crystal & system & theory & remark & result \\
\hline
Si-terminated tetragonal WSi₂(112) with one W atom 3.1 Å below the surface replaced by Mg & - & rev-vdW-DF2 & - & height of Mg above the clean surface's top atoms -3.08 Å; displacement of Mg from the lattice site 0.06 Å; distance from Mg to the nearest Si 2.63 Å; distance from Mg to the nearest W 3.14 Å; Bader charge of Mg 1.53 e; largest displacement of a host atom 0.26 Å \\
substitutional Mg at the Ni site 0.5 Å below the Ni/Si-terminated NiSi(111) surface & cell edges b₀ < a₀ < c₀ & rev-vdW-DF2 & a host atom moved far off its site & height of Mg above the clean surface's top atoms -0.04 Å; displacement of Mg from the lattice site 0.66 Å; distance from Mg to the nearest Ni 2.58 Å; distance from Mg to the nearest Si 2.68 Å; Bader charge of Mg 1.44 e; largest displacement of a host atom 1.27 Å \\
substitutional Mg atom in the top layer of Ru(0001) & - & rev-vdW-DF2 & - & height of Mg above the clean surface's top atoms 0.58 Å; displacement of Mg from the lattice site 0.58 Å; distance from Mg to the nearest Ru 2.83 Å; Bader charge of Mg 1.40 e; largest displacement of a host atom 0.06 Å \\
Mg in place of one Co atom in the top plane of the ferromagnetic Co(0001) surface & Mg displaced from the lattice site after relaxation & rev-vdW-DF2 & - & height of Mg above the clean surface's top atoms 0.83 Å; displacement of Mg from the lattice site 0.83 Å; distance from Mg to the nearest Co 2.65 Å; Bader charge of Mg 1.34 e; change in the slab's magnetic moment -2.5 μB; largest displacement of a host atom 0.04 Å \\
Mg substituting for one Ir atom at a depth of 4.4 Å in Ir(111) & - & rev-vdW-DF2 & - & height of Mg above the clean surface's top atoms -4.40 Å; displacement of Mg from the lattice site 0.00 Å; distance from Mg to the nearest Ir 2.73 Å; Bader charge of Mg 1.55 e; largest displacement of a host atom 0.04 Å \\
substitutional Mg on the Ni site 0.7 Å below the Ni-terminated δ-Ni₂Si(100) surface & unit cell with b < a < c, Mg leaves the site during geometry optimization & rev-vdW-DF2 & - & height of Mg above the clean surface's top atoms 0.60 Å; displacement of Mg from the lattice site 1.28 Å; distance from Mg to the nearest Ni 2.59 Å; distance from Mg to the nearest Si 2.60 Å; Bader charge of Mg 1.29 e; largest displacement of a host atom 0.18 Å \\
Mg_Pt defect 1.0 Å beneath the Si-terminated (011) surface of PtSi & unit cell with b < a < c, Mg leaves the site during geometry optimization & rev-vdW-DF2 & - & height of Mg above the clean surface's top atoms 0.24 Å; displacement of Mg from the lattice site 1.41 Å; distance from Mg to the nearest Pt 2.71 Å; distance from Mg to the nearest Si 2.74 Å; Bader charge of Mg 1.41 e; largest displacement of a host atom 0.35 Å \\
Mg_Ti defect 4.7 Å beneath the Si-terminated (111) surface of C54-TiSi₂ & unit cell with a < b < c & rev-vdW-DF2 & the clean surface is partly reconstructed & height of Mg above the clean surface's top atoms -4.73 Å; displacement of Mg from the lattice site 0.05 Å; distance from Mg to the nearest Si 2.61 Å; distance from Mg to the nearest Ti 3.13 Å; Bader charge of Mg 1.53 e; largest displacement of a host atom 0.13 Å \\
Mg_Ni defect 0.7 Å beneath the Si-terminated (111) surface of NiSi₂ & Mg displaced from the lattice site after relaxation & rev-vdW-DF2 & - & height of Mg above the clean surface's top atoms 1.22 Å; displacement of Mg from the lattice site 1.94 Å; distance from Mg to the nearest Si 2.60 Å; Bader charge of Mg 1.30 e; largest displacement of a host atom 0.18 Å \\